Simulation summary

We ran MACE-MPA-0+D3(BJ) (machine-learned potential) on the (110) surface plane of hafnium(IV) silicate in F-43m, #216 (8.7 Å film) and found that its surface energy per unit area is 1.50 J/m2.

When a 2D slab of ordered Sn0.5Ge0.5Se0.5Te0.5 in Pm, #6 (2 layers) is calculated with HSE06@PBE, the calculated direct gap E_g,dir is 1.154 eV.

When a Sb atom occupying a Se lattice site (Sb_Se) (site 3 of 5) in a sheet of Sn3SSe5 (1 in 15) is calculated with r2SCAN (remark: doubtful), the net μ_spin per cell is 1 Bohr magnetons.

We ran PBEsol+D3 on tetragonal silicon(IV) sulfide in I-42d, #122 (remark: doubtful: it relaxed to a cell whose proportions differ from the given one's by over 8%) and found that its B_0 is 35 GPa.